Q: What does r2SCAN give for Os on the Si site (OsSi) in β-trisilicon tetranitride (spin state with total moment 1 μB for defect charge -5 and 0 μB for defect charge -6) (remark: an unsure charge correction; such barriers missed their lab check, and real ones can be far lower)?
A: The ΔE_b for electron capture, q = -5 (classical, from potential energy curves along the configuration coordinate) is 0.08 eV and the Marcus barrier for conduction-band electron capture by the -5 charge state is 0.07 eV.

Task: estimate the DD-r2SCAN result for a vacancy of O in HfO2 (Pca21) (on the O site with 4 Hf neighbours at a mean 2.18 Å, net spin 0 μB at charge 0 and 1 μB at charge -1) (remark: from an extrapolated curve; such barriers missed their lab check, and real ones can be far lower).
Answer: ΔE_b for electron capture, q = 0 (classical, from potential energy curves along the configuration coordinate) 0.03 eV

Task: estimate the r2SCAN result for the Pt-Na pair (Pt_{Si}–Na_{i}) in diamond cubic elemental silicon (spin state with total moment 1 μB for defect charge 0 and 0 μB for defect charge -1) (remark: the spin is unsure; from an extrapolated curve; such barriers missed their lab check, and real ones can be far lower).
Answer: ΔE_b for hole capture, q = -1 (classical, from potential energy curves along the configuration coordinate) 0.72 eV

Task: estimate the HISS result for interstitial B in 4H-SiC (P63mc) (net spin 0 μB at charge +3 and 1 μB at charge +2, in a metastable form at charge +2) (remark: one vibration describes it poorly; from an extrapolated curve; such barriers missed their lab check, and real ones can be far lower).
Answer: ΔE_b for electron capture, q = +3 (classical, from potential energy curves along the configuration coordinate) 0.04 eV, Marcus barrier for conduction-band electron capture by the +3 charge state 0.07 eV and Marcus barrier for hole capture in charge state +2 0.03 eV